| formula | space group | system | method | relative change in the (0001) interplanar spacing [%] |
|---|---|---|---|---|
| Au<sub>2</sub>Li | P-3m1 | (0001) biaxial strain, ε = +2.4% | DFT-PBEsol | -1.605 |
| NbZrHfS<sub>6</sub> | P3m1 | (0001) biaxial strain, ε = +2.4% | PBE+D3(BJ) | -0.891 |
| HfTi4S3Se7 | P3m1 | +1.2% biaxial strain in the (0001) plane | r2SCAN+D3(BJ) | -0.696 |
| MoHfN<sub>2</sub> | P-6m2 | (0001) biaxial strain, ε = -1% | DFT-PBE | 0.901 |
| MoWN<sub>2</sub> | P-6m2 | (0001) biaxial strain, ε = -1% | DFT-PBE | 0.731 |
| Nb2C | P-3m1 | -0.5% biaxial strain in the (0001) plane | DFT-PBEsol | 0.308 |
| AlIn<sub>3</sub>O<sub>6</sub> | R3 | (0001) biaxial strain, ε = +1.6% | DFT (LDA) | -1.504 |
| LiZr4N4Cl4 | R-3m | -0.75% biaxial strain in the (0001) plane | PBE+D3(BJ) | 0.517 |
| Pb<sub>2</sub>SSe | R-3m | (0001) biaxial strain, ε = -0.75% | DFT-PBE | 0.752 |
| SnGeSe<sub>2</sub> | R-3m | (0001) biaxial strain, ε = +1.2% | DFT-PBE | -1.083 |
| ZnMg<sub>2</sub>O<sub>3</sub> | P-3m1 | (0001) biaxial strain, ε = -0.8% | DFT-PBEsol | 0.429 |
| MnO | R-3m | (0001) biaxial strain, ε = -2% | DFT-PBE | 2.139 |
| TiZrN<sub>2</sub> | P-6m2 | (0001) biaxial strain, ε = +0.75% | DFT-PBEsol | -0.313 |
| InGaPAs | R3m | -0.75% biaxial strain in the (0001) plane | DFT (LDA) | 0.413 |
| CaKCO<sub>3</sub>F | P-6m2 | (0001) biaxial strain, ε = -2.4% | DFT-PBEsol | 1.233 |
| GeTiO4 | P312 | +1% biaxial strain in the (0001) plane | DFT (r2SCAN) | -0.304 |